DFT results

r2SCAN predicts that Ta$_5$SnSi$_2$ in I4/mcm has a density of 13.29 g cm⁻³, an energy above the convex hull of competing phases of 18 meV atom⁻¹, a cohesion energy of 7.00 eV atom⁻¹ and a density of states at the Fermi energy of 0.42 per eV per atom.
r2SCAN gives Rh$_8$IrAg$_3$Zn$_{12}$ in I4/mmm a density of 10.73 g cm⁻³, an energy above the convex hull of competing phases of 3 meV atom⁻¹, a cohesion energy of 3.58 eV atom⁻¹ and a density of states at the Fermi energy of 0.20 per eV per atom.
r2SCAN predicts that RbZn$_2$(BO$_3$)Cl$_2$ in R32 has a density of 2.94 g cm⁻³, an energy above the convex hull of competing phases of -4 meV atom⁻¹ and a cohesion energy of 4.38 eV atom⁻¹.
r²SCAN+U predicts that LiNi$_2$O$_4$ in P4$_1$22 has a density of 4.84 g cm⁻³ and an energy above the convex hull of competing phases of 9 meV atom⁻¹.